According to r2SCAN+rVV10, NaLaCl4 (C2/c) has a calculated E_g (direct) of 4.63 eV.

According to DFT-HSE06, Li2ScOsO6 (P21/c) has a calculated E_g (direct) of 0.84 eV.